Calculated properties

optB88-vdW predicts that ZrNbN2 (P-6m2) (-1% biaxial strain in the (0001) plane) has a DOS within ~0.2 eV of EF of 0.360 states/eV per atom, a mean carrier speed at the Fermi energy of 4.246 10⁵ m/s, a strain energy per atom of 4.208 meV atom⁻¹ and an average in-plane stress (σxx + σyy)/2 (tensile > 0) of -6.385 GPa. DFT (PBE) predicts that BiVO3 (R3m, no. 160) has a DOS within ~0.2 eV of EF of 0.583 states/eV per atom, a spin polarization around the Fermi energy of 97.93 % and a largest single-site spin moment (m_max) of 1.439 μB. DFT (PBEsol) predicts that Pb2CoMgO4 (P4/mmm, no. 123) has a DOS within ~0.2 eV of EF of 0.418 states/eV per atom, a spin polarization around the Fermi energy of -25.73 % and a largest single-site spin moment (m_max) of 0.592 μB. DFT (PBEsol) predicts that B2 nickel beryllide has a DOS within ~0.2 eV of EF of 0.465 states/eV per atom and a mean carrier speed at the Fermi energy of 4.212 10⁵ m/s. DFT (PBEsol) gives TiMoN2 (P4/mmm) a DOS within ~0.2 eV of EF of 0.565 states/eV per atom and a mean carrier speed at the Fermi energy of 5.524 10⁵ m/s. LAK gives AgCu2Sn (R3m, no. 160) a DOS within ~0.2 eV of EF of 0.209 states/eV per atom. DFT (PBE) predicts that ordered Hf0.75Zr0.25C (P4/mmm, no. 123) has a DOS within ~0.2 eV of EF of 0.142 states/eV per atom. DFT (PBE) gives rocksalt aluminum phosphide (Fm-3m, no. 225) a DOS within ~0.2 eV of EF of 0.339 states/eV per atom, a mean carrier speed at the Fermi energy of 6.496 10⁵ m/s and an E − EZB of 287.8 meV atom⁻¹. DFT (LDA) predicts that BP (boron phosphide) (Fmm2, no. 42) has a DOS within ~0.2 eV of EF of 0.041 states/eV per atom. DFT (PBEsol) predicts that Zr5Al2C3 (R-3m, no. 166) (+0.8% equibiaxial strain in (11-20)) has a DOS within ~0.2 eV of EF of 0.310 states/eV per atom, a strain energy per atom of 1.978 meV atom⁻¹ and an average in-plane stress (σxx + σyy)/2 (tensile > 0) of 2.403 GPa. DFT (LDA) predicts that W3Ta3PtAg (Pmmm, no. 47) has a DOS within ~0.2 eV of EF of 0.814 states/eV per atom. rev-vdW-DF2 predicts that FeNbSe4 (P2/m) (at 1 GPa) has a DOS within ~0.2 eV of EF of 0.555 states/eV per atom, a spin polarization around the Fermi energy of -42.12 % and a largest single-site spin moment (m_max) of 0.795 μB. PW91 predicts that Li4Ag2ZnSn (R3m, no. 160) has a DOS within ~0.2 eV of EF of 0.268 states/eV per atom. DFT (PBEsol) predicts that TlScTe2 (P4/mmm, no. 123) (at the lattice parameters of TlGaTe2) (remark: doubtful) has a DOS within ~0.2 eV of EF of 0.781 states/eV per atom and a mean carrier speed at the Fermi energy of 4.016 10⁵ m/s. DFT (PBE) predicts that Ta3CN2 (Amm2, no. 38) (-1% equibiaxial strain in (001)) has a DOS within ~0.2 eV of EF of 0.217 states/eV per atom, a strain energy per atom of 4.542 meV atom⁻¹ and an average in-plane stress (σxx + σyy)/2 (tensile > 0) of -6.178 GPa. DFT (LDA) predicts that InAlSe3 (P63/mmc, no. 194) (remark: doubtful) has a DOS within ~0.2 eV of EF of 0.018 states/eV per atom. PBE+D3(BJ) predicts that MoVS3Se (P3m1, no. 156) has a DOS within ~0.2 eV of EF of 0.353 states/eV per atom, a spin polarization around the Fermi energy of -43.60 % and a largest single-site spin moment (m_max) of 0.681 μB. WC predicts that B2 PdIn has a DOS within ~0.2 eV of EF of 0.357 states/eV per atom. DFT (PBEsol) predicts that Pt2Sn3 (P63/mmc, no. 194) has a DOS within ~0.2 eV of EF of 0.326 states/eV per atom. DFT (PBEsol) gives PtCoSi2 (P4/mmm) a DOS within ~0.2 eV of EF of 0.607 states/eV per atom, a mean carrier speed at the Fermi energy of 5.118 10⁵ m/s, an isotropically averaged Drude plasma energy of 6.791 eV, a ħω_p,ab of 6.877 eV, a c-axis unscreened plasma energy of 6.616 eV and a mean ρ0 × λ over crystal directions of 6.992 10⁻¹⁶ Ω m². DFT (PBE) gives In5PSb4 (R3m) (remark: doubtful) a DOS within ~0.2 eV of EF of 0.047 states/eV per atom. PBE+D3 gives HgZnSeTe (R3m, no. 160) a DOS within ~0.2 eV of EF of 0.524 states/eV per atom and a mean carrier speed at the Fermi energy of 5.359 10⁵ m/s. WC gives TiWSi2 (Pmm2, no. 25) a DOS within ~0.2 eV of EF of 0.421 states/eV per atom and a mean carrier speed at the Fermi energy of 5.769 10⁵ m/s. DFT (LDA) predicts that ordered Ge0.5Sn0.5C (R3m, no. 160) has a DOS within ~0.2 eV of EF of 0.064 states/eV per atom. DFT (r2SCAN) predicts that NbMnN (I-4m2, no. 119) (at the lattice parameters of VMnN) has a DOS within ~0.2 eV of EF of 0.407 states/eV per atom, a spin polarization around the Fermi energy of 23.19 % and a largest single-site spin moment (m_max) of 2.317 μB. DFT (LDA) gives Ga4C (Pm-3m, no. 221) a DOS within ~0.2 eV of EF of 0.429 states/eV per atom and an energy per atom referenced to the P-43m structure of 166.4 meV atom⁻¹. DFT (PBE) gives Mn4GaAlB4 (C2/m, no. 12) a DOS within ~0.2 eV of EF of 0.543 states/eV per atom, a spin polarization around the Fermi energy of 37.36 % and a largest single-site spin moment (m_max) of 0.450 μB. WC gives cubic perovskite SrNbO3 (Pm-3m) (-1.5% uniaxial strain along [110], other dimensions held) (remark: doubtful) a DOS within ~0.2 eV of EF of 0.243 states/eV per atom. SCAN predicts that AgInPCl (P-6m2, no. 187) has a DOS within ~0.2 eV of EF of 0.473 states/eV per atom and a mean carrier speed at the Fermi energy of 5.681 10⁵ m/s. DFT (r2SCAN) gives TaSnS2Se2 (P3m1) a DOS within ~0.2 eV of EF of 0.459 states/eV per atom. vdW-DF-C09 gives ScBN2 (P-6m2) a DOS within ~0.2 eV of EF of 0.432 states/eV per atom. DFT (PBE) gives TiNbAl2 (R-3m, no. 166) a DOS within ~0.2 eV of EF of 0.939 states/eV per atom, a mean carrier speed at the Fermi energy of 2.876 10⁵ m/s, an isotropically averaged Drude plasma energy of 4.102 eV, a ħω_p,ab of 4.205 eV, a c-axis unscreened plasma energy of 3.888 eV and a mean ρ0 × λ over crystal directions of 10.57 10⁻¹⁶ Ω m².